We ran PBE+U on BaAgMnF6 in Cc and found that its lattice constant a is 5.837 Å, its lattice constant b is 10.45 Å, its lattice constant c is 10.60 Å and its β of the conventional cell is 91.20 °.